{"formula": "MoAl12", "sg": "Im-3", "case": "point defect Ni_{Al}, 8.33% Ni substitution", "xc": "r2SCAN", "lattice parameter along the a axis [angstrom]": 7.452, "⟨dNN⟩ (dopant site, 11-fold coordination) [angstrom]": 2.726, "lattice volume change on a per-atom basis [%]": -3.291}
{"formula": "Ca3LaNi8", "sg": "R3m", "case": "neutral point defect V_{Ca} (next to 4 Ca and 12 Ni), supercell size: 36 atoms", "xc": "r2SCAN", "electronic density of states near the Fermi level (within about 0.4 eV) [states/eV per atom]": 0.778}
{"formula": "InGa4P4Sb", "sg": "Imm2", "case": "(100)-oriented surface, film thickness 7.9 Å", "xc": "PBEsol", "CBM depth below vacuum [eV]": 4.1}
{"formula": "double perovskite Ba2DySbO6", "xc": "r2SCAN", "electronic density of states near the Fermi level (within about 0.4 eV) [states/eV per atom]": 0.408, "spin polarization P close to the Fermi level [%]": -100, "largest on-site spin moment [μ_B]": 4.886}
{"formula": "NbWTi2O8", "sg": "Cmm2", "xc": "PBEsol+DMFT", "largest paramagnetic-state d-shell local moment at long times [μ_B]": 0.152, "maximum instantaneous local moment of a d shell [μ_B]": 1.410}
{"formula": "zircon (ZrSiO4)", "case": "point defect Cr_{Zr}, 1/6 substitution", "xc": "PBEsol", "cell spin magnetic moment [μ_B]": 2.001, "largest on-site spin moment [μ_B]": 2.019}
{"formula": "InGaZnO4", "sg": "R3m", "case": "As substituting for Ga, 1 in 4", "xc": "r2SCAN", "lattice parameter along the a axis [angstrom]": 3.350, "c lattice constant [angstrom]": 25.96, "⟨dNN⟩ (dopant site, 5-fold coordination) [angstrom]": 2.045, "lattice volume change on a per-atom basis [%]": 2.496}
{"formula": "Ti4N", "sg": "Cmmm", "case": "neutral point defect N_{i}, supercell size: 30 atoms", "xc": "PBEsol", "electronic density of states near the Fermi level (within about 0.4 eV) [states/eV per atom]": 0.844}